Computed values

With PBEsol, we obtain for a neutral missing Se atom (v_{Se}) in triclinic Pb4S2SeTe (space group No. 2) (32-atom supercell, elemental reference states) (remark: doubtful) a defect formation energy of 2.12 eV. With PBEsol, we obtain for a neutral missing Ba atom (v_{Ba}) in rhombohedral BaTiO3 (35-atom supercell, elemental reference states) a defect formation energy of 9.09 eV.